r²SCAN run on Ni5PdS8 in F-43m finished: volume = 15.5 Å³/atom
r2SCAN+U run on AgCrO2F2 in P2_1/m finished: volume = 12.4 Å³/atom
r²SCAN run on Ce3Ni4Si4 in Immm finished: volume = 17.2 Å³/atom
r2SCAN+U run on LaCrTiO6 in P-31c finished: volume = 12.6 Å³/atom